Crystal & Symmetry & System & Method & Remark & Result \\
\hline
Ta & Im3̄m & relaxed [111] tensile loading at a fixed hydrostatic pressure of 8 GPa, with the pressurized crystal as the stress and strain reference & RPBE & past the first instability in r2SCAN & true stress σ at a tensile strain of 22.5% 25.8 GPa; true stress σ at a tensile strain of 25% 27.7 GPa; true stress σ at a tensile strain of 27.5% 29.3 GPa; true stress σ at a tensile strain of 30% 30.6 GPa; true stress σ at a tensile strain of 32.5% 31.3 GPa; true stress σ at a tensile strain of 35% 31.6 GPa \\
low-density amorphous structure of InGaZnO₄ at 4.75 grams per cubic centimetre & - & O atom (bonded to 3 In and 1 Zn at 2.07 to 2.27 Å), undefected host, quenched structure no. 1 & r2SCAN with semicore states & such values missed their lab check; a learned potential made the glass; the sign means little, as η is near 1 & C_Q (e²qQ/h) of ¹⁷O -3.04 MHz \\
amorphous Al₂O₃ with 7.2×10¹⁴ OH/cm² & - & reaction O-H* + HfI4 → O-HfI3* + HI, 1.11 nm² supercell, gas pressure 10 Pa & transition-state theory on ωB97M-V//r2SCAN+rVV10 & r2SCAN+rVV10 missed its lab check on sticking probabilities; a higher saddle may lie on the way; a lower path may exist; includes a surface proton's move; one patch of a glass that a learned potential made; other bonds change too; the slab has a lower form & log10 of the net rate per site in s⁻¹ at 150 °C, ignoring competing reactions -0.8; log10 of the net rate per site in s⁻¹ at 250 °C, ignoring competing reactions 2.2; log10 of the net rate per site in s⁻¹ at 350 °C, ignoring competing reactions 3.7; log10 of the net rate per site in s⁻¹ at 450 °C, ignoring competing reactions 3.9 \\
surface reaction MoCl₄(ads) + AlH₂(ads) → AlH₂Cl(ads) + MoCl₃(ads) on Mo(110) & - & - & harmonic transition-state theory on RPBE//rev-vdW-DF2 & only an estimate, as no saddle converged & lg(k_f/s⁻¹) at 200 °C, site-normalised, unit coverages 0.8; lg(k_f/s⁻¹) at 300 °C, site-normalised, unit coverages 2.7; lg(k_f/s⁻¹) at 400 °C, site-normalised, unit coverages 4.0; log10 k_b (s⁻¹ per site, unit coverages) at 300 °C 2.4 \\
otherwise H-terminated Si(001)-(2×1) & - & reaction Si2H6(g) → SiH3* + SiH3* (dissociative adsorption; SiH3 goes to the Si atom and SiH3 to the Ga atom) at the two atoms of one dimer (bare Si and bare Ga), 2.36 nm² surface cell & transition-state theory on r2SCAN+rVV10 & this method missed its lab check on barriers & lg(k/s⁻¹), adsorbed state → TS, at 800 °C 10.1; lg(k/s⁻¹), adsorbed state → TS, at 1000 °C 10.4 \\
(2×1)-reconstructed Si(100) surface with each dimer atom capped by one F & - & surface Si atom (bonded to F and 2 Si, and to O of the adsorbate; 1.4 Å below the adsorbate-free surface's top heavy atom; Si-F 1.61 Å, Si-Si 2.36 Å, Si-adsorbate O 1.61 Å) beside reacted H2O2 (split into 2 × OH (on Si)), areal coverage of 0.85 per square nanometer & r2SCAN on r2SCAN+rVV10 geometries & other products may be lower & Bader atomic charge q(Si) in the electronic ground state 1.71 e; net Bader charge of the core-ionized silicon atom, core-hole charge included 0.96 e \\
isolated Mo atom adsorbed on the basal plane of single-layer 1T-PtSe₂ & - & adsorption only, no surface reaction & HSE06+D3(BJ)//r2SCAN+rVV10 & the same calculation in r2SCAN+rVV10 missed its lab check; rests on an intact structure that is metastable against reacting with the surface; the program warned about an electronic state & binding energy relative to the free atom (positive = bound) 1.71 eV \\
MoNiP₈ & P3̄1c & geometry optimized at the r²SCAN level & PBEsol + Boltzmann transport with a constant mean free path & not checked against measurements & orbital MR (B ⊥ I, Bλ = 100 T nm, three-axis average) 3.8 %; orbital MR (B ⊥ I, Bλ = 1000 T nm, three-axis average) 100 %; longitudinal orbital MR ratio [ρ(B) − ρ(0)]/ρ(0) at Bℓ = 100 T nm, three-axis mean 1.6 %; longitudinal orbital MR ratio [ρ(B) − ρ(0)]/ρ(0) at Bℓ = 1000 T nm, three-axis mean 28 % \\
HfCp2Me2 adsorbed on TiN(111), with a full layer of O in the places of the next N, and H on one O in three & - & molecularly adsorbed at 1.08 per nm² & rev-vdW-DF2 & not checked against measurements; an idealized termination & adsorption energy, negative when adsorption is favourable -0.86 eV \\
interstitial O at the MoSi₂(110)/TaN(0001) coincidence interface (tetragonal MoSi₂, Ta-terminated WC-type TaN) & - & one solute per 0.71 nm² of interface, lattice-matched at 4:9 surface cells with a 0.1° twist, mismatch strain of 2.8% and 2.5% taken up by TaN & DFT-PBEsol & the same calculation in r2SCAN missed its lab check; an idealized interface, with no sites tried inside the TaN; the conductor would break within itself first & Rice-Wang change in work of separation per solute atom, solute on the MoSi₂ fracture surface (negative if embrittling) -0.40 eV \\
amorphous indium gallium zinc oxide with an atomic ratio of In:Ga:Zn = 3:2:1 & - & In atom (bonded to 6 O; to 5 O without the defect; 2.81 Å from the defect) at an O vacancy (charge +2; the missing O was bonded to 3 In and 1 Ga; nearest metals Ga at 2.1 Å, In at 2.3 Å, In at 2.4 Å, In at 2.8 Å and Zn at 2.9 Å) & HSE06 on r2SCAN geometries & such values missed their lab check, which had only other elements; a learned potential made the glass; includes a lasting rearrangement of the glass & C_Q(¹¹⁵In) 171 MHz \\
decomposition of surface-bound Co(cyclo-CCHCHCHCH)(CO)₂ to adsorbed Co(CO)₂ and adsorbed cyclo-CCHCHCHCH on cobalt (0001) & - & - & RPBE//rev-vdW-DF2 & - & forward barrier E_a,fwd, referenced to the adsorbed reactant 0.94 eV \\